First-principles data

* InTl₅S₄ (C2/m, #12), 2D form, 1L nanosheet: HSE06 calculated smallest direct gap 1.872 eV